DFT results

Crystal; Space group; Method; Calculated least direct gap [eV]
orthorhombic FeIn2SnO6; Ibca, No. 73; r²SCAN+U; 0.29